DFT results

According to r2SCAN, Ba3CaLa2Cu6O14 (Cmm2) has a mean atomic volume of 13.3 Å³/atom.
As measured, Sr5P3O12F (P63/m) has a density of 4.132 g/cm³ (hexagonal, calculated from X-ray cell). At the r2SCAN level, stronadelphite (Sr5P3O12F) shows a shear modulus of 42.8 GPa, a tensile modulus of 110 GPa, a Poisson ratio of 0.28, a mass density of 4.12 g/cc, a bulk modulus of 83.3 GPa and a universal anisotropy index A^U of 0.05.
At the r2SCAN level, PtCo2W (I-4m2) shows a net spin moment μS from a spin-orbit calculation of 2.54 μB per formula unit.
According to r2SCAN, Pd2LaSr (Amm2) has a reflectivity at 450 nm of 44 %, a reflectivity at 550 nm of 42 %, a reflectivity at 633 nm of 46 % and a reflectivity at 650 nm of 47 %.